[harmonic transition-state theory on optB88-vdW//rev-vdW-DF2] reaction Al(CH3CH(CH2)CH3)2(CH3O)* → Al(CH3CH(CH2)CH3)2* + CH3O* on Al-terminated Al3Ta(110) (remark: the same calculation in rev-vdW-DF2 missed its lab check on barriers; a bond is so stretched that an adsorbate may be little more than its pieces): log10 of the forward rate constant in s⁻¹ at 200 °C = 3.6, log10 of the forward rate constant in s⁻¹ at 300 °C = 5.2, log10 of the forward rate constant in s⁻¹ at 400 °C = 6.3
[harmonic transition-state theory on optB88-vdW//rev-vdW-DF2] reaction Rh(EtCp)(CO)2* → Rh(cyclo[C(CHCH3)CHCHCHCH])(CO)2* + H* on Rh(111) (remark: the same calculation in rev-vdW-DF2 missed its lab check on barriers; it probably has a faster way to split): log10 of the forward rate constant in s⁻¹ at 200 °C = 8.0, log10 of the forward rate constant in s⁻¹ at 300 °C = 8.9, log10 of the forward rate constant in s⁻¹ at 400 °C = 9.5, reactive sticking coefficient at 300 °C (log10) = 0.0
[harmonic transition-state theory on rev-vdW-DF2] the reaction CH3N(CH2)NH2* → CH3N(CH)NH2* + H* on Ru(0001) (remark: this method missed its lab check on barriers): log10 of the forward rate constant in s⁻¹ at 200 °C = 9.0, log10 of the forward rate constant in s⁻¹ at 300 °C = 9.7, log10 of the forward rate constant in s⁻¹ at 400 °C = 10.2, 300 °C reverse rate constant per site at unit coverages, log10(k/s⁻¹) = 7.1
[harmonic transition-state theory on rev-vdW-DF2] NH* + O* -> OH* + N* step on the Ir(111) slab (remark: this method missed its lab check on barriers): log10 of the forward rate constant in site⁻¹ s⁻¹ at 200 °C and unit coverages = -2.1, log10 of the forward rate constant in site⁻¹ s⁻¹ at 300 °C and unit coverages = 0.6, log10 of the forward rate constant in site⁻¹ s⁻¹ at 400 °C and unit coverages = 2.5, 300 °C reverse rate constant per site at unit coverages, log10(k/s⁻¹) = 4.2
[harmonic transition-state theory on RPBE//rev-vdW-DF2] CH3NCH* → CH3NC* + H* on Al/Ir-terminated IrAl(110): log10 of the forward rate constant in s⁻¹ at 200 °C = 2.3, log10 of the forward rate constant in s⁻¹ at 300 °C = 4.2, log10 of the forward rate constant in s⁻¹ at 400 °C = 5.6, 300 °C reverse rate constant per site at unit coverages, log10(k/s⁻¹) = -3.7
[harmonic transition-state theory on r2SCAN+rVV10//rev-vdW-DF2] the reaction SiHN(C(CH3)(NCH3))(CH3)* → Me-amd* + SiH* on Cu(111), Me-amd: N,N'-dimethylacetamidinate (remark: the same calculation in rev-vdW-DF2 missed its lab check on barriers): log10 of the forward rate constant in s⁻¹ at 200 °C = 8.7, log10 of the forward rate constant in s⁻¹ at 300 °C = 9.4, log10 of the forward rate constant in s⁻¹ at 400 °C = 9.9, 300 °C reverse rate constant per site at unit coverages, log10(k/s⁻¹) = 10.4
[harmonic transition-state theory on RPBE//rev-vdW-DF2] AlBrI(ads) → AlBr(ads) + I(ads) on Al-terminated γ-TiAl(110): log10 of the forward rate constant in s⁻¹ at 200 °C = 10.0, log10 of the forward rate constant in s⁻¹ at 300 °C = 10.4, log10 of the forward rate constant in s⁻¹ at 400 °C = 10.7, 300 °C reverse rate constant per site at unit coverages, log10(k/s⁻¹) = 11.3
[harmonic transition-state theory on rev-vdW-DF2] Langmuir–Hinshelwood step MoF6* + H* → MoF5* + HF* on the (110) surface of Mo precovered with 5.3 H per nm², supercell area of 1.12 nm² (remark: this method missed its lab check on clean surfaces' barriers; only an estimate, as no saddle converged; may be too fast, as any rise to the separated fragments isn't counted; further bonds break past the saddle): log10 of the forward rate constant in site⁻¹ s⁻¹ at 200 °C and unit coverages = 3.4, log10 of the forward rate constant in site⁻¹ s⁻¹ at 300 °C and unit coverages = 5.1, log10 of the forward rate constant in site⁻¹ s⁻¹ at 400 °C and unit coverages = 6.3
[harmonic transition-state theory on rev-vdW-DF2] SiHCH3* → SiCH3* + H* on W(110) (remark: this method missed its lab check on barriers): log10 of the forward rate constant in s⁻¹ at 200 °C = 13.0, log10 of the forward rate constant in s⁻¹ at 300 °C = 13.0, log10 of the forward rate constant in s⁻¹ at 400 °C = 13.1, 300 °C reverse rate constant per site at unit coverages, log10(k/s⁻¹) = 9.3
[harmonic transition-state theory on rev-vdW-DF2] WCl6* + SiH3* → WCl5* + SiH3Cl* step on the (112) surface of tetragonal WSi2 with Si termination (remark: this method missed its lab check on barriers; no saddle, as the path falls straight to the products): log10 of the forward rate constant in site⁻¹ s⁻¹ at 200 °C and unit coverages = 9.2, log10 of the forward rate constant in site⁻¹ s⁻¹ at 300 °C and unit coverages = 9.5, log10 of the forward rate constant in site⁻¹ s⁻¹ at 400 °C and unit coverages = 9.7, 300 °C reverse rate constant per site at unit coverages, log10(k/s⁻¹) = 6.9
[harmonic transition-state theory on optB88-vdW//rev-vdW-DF2] the reaction SiClOC(CH3)(CHC(CH3)(O))* → SiOC(CH3)(CHC(CH3)(O))* + Cl* on Si-terminated IrSi(011) (axes b < a < c) (remark: the same calculation in rev-vdW-DF2 missed its lab check on barriers): log10 of the forward rate constant in s⁻¹ at 200 °C = 7.8, log10 of the forward rate constant in s⁻¹ at 300 °C = 8.6, log10 of the forward rate constant in s⁻¹ at 400 °C = 9.2, 300 °C reverse rate constant per site at unit coverages, log10(k/s⁻¹) = 11.5
[harmonic transition-state theory on RPBE//rev-vdW-DF2] elementary step MoH* → Mo* + H* over the silicon-terminated (10-11) facet of hexagonal MoSi2 (remark: the barrier may be too low, as DFT didn't follow the whole path): log10 of the forward rate constant in s⁻¹ at 200 °C = 8.7, log10 of the forward rate constant in s⁻¹ at 300 °C = 9.4, log10 of the forward rate constant in s⁻¹ at 400 °C = 10.0, 300 °C reverse rate constant per site at unit coverages, log10(k/s⁻¹) = 8.4